## gaseous FeS2, name: iron disulfide
B2GP-PLYP-D3(BJ)//ωB97X-D3(BJ) results
remark: the quintet is spin-contaminated, so the true gap may differ much; a ground state's spin is unsure
quintet–triplet electronic energy gap (E_Q − E_T): 0.15 eV

## NH2/NH-terminated amorphous Si3N4 (4.3 NH2/nm², 4.3 NH/nm²), reaction N-H* + Ru(EtCp)2 → N-Ru(EtCp)* + EtCpH (Ru(EtCp)2 = bis(ethylcyclopentadienyl)ruthenium), 1.16 nm² slab cell, gas phase at 10 Pa
transition-state theory on ωB97M-V//r2SCAN+rVV10 results
remark: r2SCAN+rVV10 missed its lab check on sticking probabilities; a higher saddle may lie on the way; a lower path may exist; crowded by its periodic images; its edge-sharing tetrahedra may be unusually reactive; one patch of a glass that a learned potential made; the slab has a lower form
common logarithm of the net per-site reaction rate in s⁻¹ at 150 °C, competition from other reactions ignored: -24.4
common logarithm of the net per-site reaction rate in s⁻¹ at 250 °C, competition from other reactions ignored: -20.1
common logarithm of the net per-site reaction rate in s⁻¹ at 350 °C, competition from other reactions ignored: -17.0
common logarithm of the net per-site reaction rate in s⁻¹ at 450 °C, competition from other reactions ignored: -14.8

## ZrO2:Yb (Pca2₁, 12.5% cation-site substitution, 3.12% of O sites vacant for charge balance), cell and ions relaxed to zero stress, single Zr28Yb4O62 SQS cell
r2SCAN+rVV10 results
remark: not checked against measurements
average high-frequency dielectric constant ε_∞: 4.88

## the gas-phase dissociation SeH(SiMe3)⁻ (in loosely held pieces) → Se(SiMe3) + H⁻
ωB97M-V//ωB97X-D3(BJ) results
remark: not checked against measurements; the ion is at best metastable
0 K dissociation energy: 1.88 eV

## held-flat layered hexagonal Al0.67Sc0.33N with O on the anion sublattice (6.25% of sites) and compensating vacancies on the cation sublattice (2.08% of sites), cell and ions relaxed to zero stress, single Al31Sc16N45O3 SQS cell
r2SCAN meta-GGA results
remark: not checked against measurements
lattice parameter a: 3.432 Å
cell parameter c: 4.288 Å

## rutile titania, Ag-on-Ti substitution (Ag_Ti)
r2SCAN meta-GGA results
Q_Bader(Ag), q = +1: 1.64 e
Q_Bader(Ag), q = 0: 1.51 e
Q_Bader(Ag), q = -2: 1.15 e
Q_Bader(Ag), q = -3: 0.87 e

## WOCl3(a) → WCl3(a) + O(a) on the Si-terminated (112) face of the tetragonal polymorph of WSi2
r2SCAN+rVV10//rev-vdW-DF2 results
remark: the same calculation in rev-vdW-DF2 missed its lab check; the surface itself rearranges; the saddle has no imaginary mode on a rigid slab; further bonds break past the saddle
activation energy from the adsorbed reactant: 0.14 eV

## non-crystalline In-Zn oxide of metal composition In:Zn = 1:1, Zn atom (bonded to 4 O; 3.04 Å from the defect) at interstitial H (charge -1; as a hydroxyl; nearest metals In at 2.3 Å, In at 2.7 Å, Zn at 2.8 Å, In at 2.8 Å and Zn at 3.0 Å)
r2SCAN meta-GGA results
remark: not checked against measurements; a learned potential made the glass; it may ionize in a larger cell; metals trap two of the electrons, and in HSE06 such forms are almost never as stable as charge +1; includes a lasting rearrangement of the glass; without the cell's charged background, about 0.2 eV higher per unit of positive charge; with the core hole its sign may differ
initial-state Zn 1s core-level shift (CLS) from the mean Zn binding energy in the defect-free film: 0.01 eV
initial-state zinc 1s core-electron binding energy minus that of the same atom without the defect: 0.21 eV

## gas-phase reaction In(CH2SiMe3)Cl2 → InCl2 + CH2SiMe3
a collision-limit estimate on CCSD(T)//PBE0-D3(BJ) results
remark: not checked against measurements
common logarithm of an upper bound on the high-pressure-limit rate constant in s⁻¹ at 200 °C: -10.3
common logarithm of an upper bound on the high-pressure-limit rate constant in s⁻¹ at 300 °C: -5.0
common logarithm of an upper bound on the high-pressure-limit rate constant in s⁻¹ at 400 °C: -1.3

## C-doped polar orthorhombic ZrO2 (Pca2₁) with C on 6.25% of cation sites, stress-free, single Zr30C2O64 special quasirandom structure, collective polarization reversal through the nonpolar tetragonal intermediate
DFT-LDA results
remark: not checked against measurements; the tetragonal structure is distorted
polarization reversal barrier: 99.9 meV per formula unit
relative energy of the reversed state (initial state = 0, dopants not redistributed): 0.4 meV per formula unit
half of the polarisation reversal 2P_s along the c-axis: 51.7 μC/cm2

## the gas-phase dissociative electron attachment e⁻ + RhCp(OH2) → Rh(OH2) + Cp⁻
B2GP-PLYP-D3(BJ)//ωB97X-D3(BJ) results
remark: not checked against measurements; a ground state's spin is unsure
thermochemical onset at 0 K: 1.65 eV

## anatase TiO2 supercell of 8 formula units with 1 Er and 1 Ta substituting for Ti, most stable configuration found, fully relaxed cell, P1 symmetry, ideal anatase axes with a ≤ b
PBEsol on r2SCAN+rVV10 geometries results
remark: this method missed its lab check
electronic dielectric constant along a: 6.17
b-axis optical permittivity: 6.01
high-frequency dielectric constant along c: 5.47

## HNMe2 adsorbed on fluorinated β-Ga2O3(010), with 2.9 terminal F and 8.7 bridging F per nm², coverage 0.73 per nm², intact
ωB97M-V//r2SCAN+rVV10 results
remark: not checked against measurements; the surface is metastable, as it has a lower form
E_ad (negative values indicate attraction to the surface): -2.27 eV

## EtSH adsorbed on hydroxylated bixbyite In2O3(111), with 3.4 bridging OH per nm², coverage 0.56 per nm², reacted: split into C2H5S (on In) and H (on O), 1 S-H bond opened
ωB97M-V//r2SCAN+rVV10 results
remark: not checked against measurements; other products may be lower
reactive adsorption energy from the gas (negative if exothermic): -1.45 eV

## gas-phase reaction CH3N(CH3)CCH → CH3NCCH + CH3
CCSD(T)//PBE0-D3(BJ) results
reaction enthalpy at 298 K: 280.0 kJ mol⁻¹

## amorphous HfO2 with 6.7 OH per nm², reaction [C4H9S]* + Hf(MeCp)2Me(OMe) → Me* + [C4H9S]Hf(MeCp)2(OMe) (Hf(MeCp)2Me(OMe) = methoxo(methyl)bis(methylcyclopentadienyl)hafnium) at a full inhibitor layer of butanethiol (bound by BuSH + OH* → C4H9S* + H2O; 3.3 per nm²), 1.19 nm² cell
optB88-vdW//r2SCAN+rVV10 results
remark: not checked against measurements; one patch of a glass that a learned potential made
E_TS relative to the separated reactants: 0.37 eV
ΔE‡ (from the adsorbed state): 1.70 eV
reaction energy with the products still adsorbed, referenced to the separated reactants: -0.01 eV
overall energy change of reaction from isolated reactants to isolated products: 0.79 eV